O6SiSnZn2 (space group R3) | DFT (PBEsol) | me* 0.26 m_0
AlAs2InN4 (space group P-4m2) | PET-OMat-S (machine-learned potential) (remark: without LO-TO splitting) | highest phonon wavenumber at q = 0 (without LO–TO splitting) 513 cm⁻¹
Sr2MoCrO6 (space group P4/mmm), +1% biaxial strain in the (001) plane | DFT-LDA (remark: not the ground state) | mean atomic volume 11.6 A^3/atom
S4TaW, 2D form | DFT (PBEsol) | lowest zone-center optical phonon frequency (negative if imaginary) 114.0 cm⁻¹
GeO4Si (space group Cmmm), biaxially strained by -2% in the (100) plane | DFT (PBEsol) | strain energy Es 16.25 meV/atom | avg. in-plane stress (+ = tension) -15.16 GPa
In2PAs (space group R3m) | revPBE+D3(BJ) (remark: doubtful: the gap is so narrow that the bands may be inverted) | directionally averaged hole effective mass (harmonic mean) 0.068 m_0
PtIrGeSi (space group Pmn21) | DFT (PBEsol) | formation enthalpy -0.62 eV per atom
CdHgSTe (space group R3m) | DFT (PBE) | unit-cell edge length a 4.467 angstrom | c 21.87 angstrom | ρ_calc 6.231 g/cc | average nearest-neighbor distance 2.651 angstrom
MgZnO2 (space group P3m1), +1.5% biaxial strain in the (0001) plane | SevenNet-l3i5 (machine-learned potential) | strain energy Es 3.236 meV/atom | avg. in-plane stress (+ = tension) 2.726 GPa
K2MoS6Zr (space group P4/mmm), 6 GPa | DFT-LDA | mean atomic volume 20.9 A^3/atom
Mo2SSe7W2 (space group Pm) | r²SCAN+D3(BJ) | unit-cell edge length a 5.685 angstrom | b-axis length 3.283 angstrom | c 12.98 angstrom | ρ_calc 7.845 g/cc | average nearest-neighbor distance 2.496 angstrom | β (conventional cell) 90.01 degrees
GeO8Si3 (space group C2) | MACE-MPA-0 (machine-learned potential) | mean atomic volume 15.7 A^3/atom